DFT results

DFT-PBEsol gives alpha-cadmium indium selenide ((001) biaxial strain, ε∥ = +1%) a unit cell dimension a of 5.840 angstrom and a c of 5.849 angstrom. When unstrained CdIn2Se4 (P-42m) is measured, a = 5.823 Å (298 K, a = c).
DFT-PBEsol predicts that rhombohedral Hf₂Zr₂CN₃ [No. 160] has a unit cell dimension a of 3.222 angstrom and a c of 31.53 angstrom.
DFT-PBE gives tetragonal Hf₂ZrCN₂ [No. 139] a unit cell dimension a of 3.245 angstrom, a c of 13.86 angstrom, a theoretical density of 11.11 g cm⁻³, an average nearest-neighbor distance of 2.281 angstrom and a shortest interatomic distance of 2.266 angstrom.
DFT-PBEsol predicts that tetragonal HZO [No. 115] has a unit cell dimension a of 3.569 angstrom, a c of 5.154 angstrom, a theoretical density of 8.440 g cm⁻³, an average nearest-neighbor distance of 2.067 angstrom and a Zr–neighbour distance averaged over the 4 closest atoms of 2.073 angstrom.
DFT-PBEsol gives the point defect Au_Pb (site 1 of 3) in triclinic PbSnSe₂ [No. 1] (1/6 substitution) a unit cell dimension a of 4.222 angstrom, a b of 7.320 angstrom, a c of 11.25 angstrom, a mean dopant-site bond length (CN = 6) of 2.917 angstrom and a lattice volume change on a per-atom basis of -1.482 %.
DFT-PBE gives Ge substituting for Al (site 1 of 4) in In2Al2AsSb3 [Pm] (1 in 8) a unit cell dimension a of 9.057 angstrom, a b of 4.453 angstrom, a c of 12.51 angstrom, a mean dopant-site bond length (CN = 4) of 2.707 angstrom and a lattice volume change on a per-atom basis of 0.512 %.
DFT-r2SCAN predicts that the point defect Sb_Sn in cubic ZrNi₄Sn [No. 216] (1/4 substitution) has a unit cell dimension a of 6.877 angstrom, a mean dopant-site bond length (CN = 16) of 2.895 angstrom and a lattice volume change on a per-atom basis of 0.377 %.
DFT-r2SCAN predicts that monoclinic Ge₂Si₃ [No. 12] has a unit cell dimension a of 12.96 angstrom, a b of 3.908 angstrom and a c of 9.560 angstrom.
DFT-PBE gives the point defect P_Ge (site 1 of 2) in 4H-germanium (dopant: P, 3.12%) a unit cell dimension a of 4.085 angstrom, a c of 13.28 angstrom, a mean dopant-site bond length (CN = 4) of 2.476 angstrom and a lattice volume change on a per-atom basis of 0.095 %.
DFT-PBE predicts that the point defect Se_Te (next to 3 Ag and 1 As) in orthorhombic AgCuAs₂Te₂ [No. 31] (1/8 substitution) has a unit cell dimension a of 4.313 angstrom, a b of 12.72 angstrom, a c of 5.958 angstrom, a mean dopant-site bond length (CN = 4) of 2.593 angstrom and a lattice volume change on a per-atom basis of -1.484 %.
DFT-PBEsol gives orthorhombic Sc₂AlN₃ [No. 71] a unit cell dimension a of 3.061 angstrom, a b of 4.419 angstrom, a c of 9.158 angstrom, a theoretical density of 4.261 g cm⁻³, an average nearest-neighbor distance of 2.126 angstrom and an Al–neighbour distance averaged over the 6 closest atoms of 2.131 angstrom.
DFT-PBEsol predicts that TaNbAl6 [C2/m] has a unit cell dimension a of 9.353 angstrom, a b of 3.826 angstrom, a c of 7.652 angstrom, a theoretical density of 5.791 g cm⁻³, an average nearest-neighbor distance of 2.704 angstrom and a conventional-cell β of 114.1 deg.
DFT-PBEsol gives Cl substituting for Te in cinnabar HgTe [P3121] (1 in 12) a unit cell dimension a of 4.436 angstrom, a c of 10.30 angstrom, a mean dopant-site bond length (CN = 4) of 3.054 angstrom and a lattice volume change on a per-atom basis of -1.428 %.
DFT-PBE predicts that SiSn [Amm2] has a unit cell dimension a of 4.275 angstrom, a b of 8.579 angstrom, a c of 12.19 angstrom, a theoretical density of 4.364 g cm⁻³, an average nearest-neighbor distance of 2.577 angstrom and a smallest separation between two non-hydrogen atoms of 2.486 angstrom.
DFT-PBE predicts that GaAlN2 [Cm] has a unit cell dimension a of 11.65 angstrom, a b of 3.173 angstrom and a c of 7.522 angstrom.
PBE+D3(BJ) gives W2Mo2S5Se3 [Pm] a unit cell dimension a of 5.531 angstrom, a b of 3.199 angstrom and a c of 12.43 angstrom.